First-principles data

| Compound | Space group | System | Method | Calculated bandgap energy [eV] |
|---|---|---|---|---|
| Ti3MoNi2 | #123 | - | hybrid DFT (HSE06) | 0.00 |
| potassium trifluorostannate(II) | #148 | (10-11)-oriented surface, 16.0 Å thick | hybrid DFT (HSE06) | 4.68 |
| InPd4Sb3 | Imm2 | - | MS-B86bl | 0.00 |
| magnesium sesquicarbide(010) surface | #12 | 14.0 Å thick | HSE03 | 2.28 |
| RbAgS3 | - | (001) film, about 10 Å thick (on the ordered crystal's own axes) | sX-LDA | 2.00 |
| fluorite-type PtSn2(110) surface | - | 11.4 Å thick | DFT (r2SCAN) | 0.00 |
| Sc2HfGa | - | slab cut parallel to the (110) plane, approximately 9 Å thick, indexed in the ordered unit cell, with Al on the outermost Ga sites | DFT (r2SCAN) | 0.00 |
| TiIn(110) surface | #51 | 10.2 Å thick | hybrid DFT (HSE06) | 0.00 |